Simulation summary

DFT (PBE) gives AlIr₂Si₂(10-10) in P-3m1, #164 (7.1 Å slab) a workfunction of 4.89 eV. AM05 predicts that orthorhombic RhGe(1 0 0) (11.3 Å slab) has a workfunction of 4.44 eV. BLYP gives the (0001) surface of Ti3N2 in R-3c (9.5 Å film) a workfunction of 4.20 eV. r2SCAN+rVV10 predicts that ZrMg(11-20) in R-3m, #166 (10.6 Å slab) has a workfunction of 3.47 eV. PW91 gives a (110) film of In (thickness of about 13 Å, with substitution of the outermost In by Ta) a workfunction of 4.76 eV. DFT-LDA predicts that Ti₂CN(11-20) in R-3m, #166 (4.5 Å slab) has a workfunction of 3.92 eV. DFT (r2SCAN) predicts that a (0001) film of NbSi₂ (thickness ≈ 9 Å) has a workfunction of 3.98 eV. DFT-LDA predicts that a (001) film of CaGe (thickness of about 8 Å, with substitution of the outermost Ca by La) has a workfunction of 2.85 eV. DFT (PBEsol) gives rutile-type OsO₂(1 0 0) (8.9 Å slab) a workfunction of 5.40 eV. rev-vdW-DF2 gives Mo₂W(0 0 1) in Fmmm, #69 (20.2 Å slab) a workfunction of 4.73 eV. DFT (PBE) predicts that TiAs(11-20) in P6₃/mmc, #194 (3.6 Å slab) has a workfunction of 4.81 eV. DFT (PBEsol) gives EuGe2-type CaSi₂(11-20) (7.8 Å slab) a workfunction of 3.89 eV. DFT (PBEsol) predicts that Cu₅Ir(1 0 0) in C2/m, #12 (18.8 Å slab) has a workfunction of 5.10 eV. SCAN predicts that B20 FeSi(0 0 1) (11.2 Å slab) (remark: doubtful) has a workfunction of 4.64 eV. DFT (PBEsol) predicts that NiRuSi₂(1 0 0) in P2₁, #4 (9.1 Å slab) has a workfunction of 4.55 eV. DFT (PBEsol) gives ordered Ta₀.₅Nb₀.₅N(1 0 0) in Imm2, #44 (8.8 Å slab) a workfunction of 4.33 eV. DFT (r2SCAN) predicts that ZnAgPt₂(1 1 0) in P4/mmm, #123 (4.0 Å slab) has a workfunction of 5.07 eV. DFT (r2SCAN) predicts that NiPd₂IrGe₂(0 0 1) in P-4m2, #115 (12.7 Å slab) has a workfunction of 4.68 eV. DFT (r2SCAN) gives the (010) surface of CrTaN2 in Cm (4.1 Å film) (remark: not the ground state; doubtful) a workfunction of 3.47 eV. DFT (PBEsol) gives IrCoHfSi₂(1 1 0) in Cmme, #67 (4.8 Å slab) a workfunction of 4.74 eV. SCAN gives the Nb_Mo defect in a sheet of MoSe₂ (8.33% Nb substitution) (remark: doubtful: the k-mesh, or the interpolation on it, may be too coarse) a workfunction of 5.59 eV. DFT-LDA predicts that the (11-20) surface of Ti2C in R-3m (6.1 Å film) has a workfunction of 3.37 eV. PBE+rVV10L predicts that As substituting for Se in a sheet of WSeS (25% As) (remark: doubtful) has a workfunction of 5.39 eV. AM05 predicts that tetragonal MoO₂(1 0 0) (11.7 Å slab) has a workfunction of 4.64 eV. In experiments on MoO2 (P21/c), the work function is 5.9 eV (photoemission spectroscopy). DFT (r2SCAN) gives a sheet of ReMoS₄ a workfunction of 4.61 eV. r2SCAN+rVV10 predicts that Pd₂CaAs₂(1 0 0) in I4/mmm, #139 (6.4 Å slab) (remark: doubtful) has a workfunction of 4.07 eV. DFT (r2SCAN) predicts that MoHfN₂(11-20) in P-6m2, #187 (6.0 Å slab) has a workfunction of 3.98 eV. DFT-LDA gives a (001) film of Ni2Cu3 (about 12 Å thick ({110} on the underlying cubic axes), with Au for the outermost Cu) a workfunction of 5.53 eV. revPBE predicts that rock-salt YSb(0 0 1) in Fm-3m, #225 (9.2 Å slab) has a workfunction of 3.59 eV. DFT (r2SCAN) gives Cu₂ZrSc(1 1 0) in P4/mmm, #123 (9.0 Å slab) a workfunction of 3.68 eV. DFT (PBE) gives Fe₂O₃(0001) in R-3c, #167 (8.9 Å slab) a workfunction of 3.96 eV. Experiment gives it a work function of 5.4 eV (α, single crystal, (0001) face, polished and annealed). DFT (PBEsol) predicts that vacancy-ordered double perovskite WRb₂Cl₆(1 1 1) (22.7 Å slab) has a workfunction of 4.00 eV.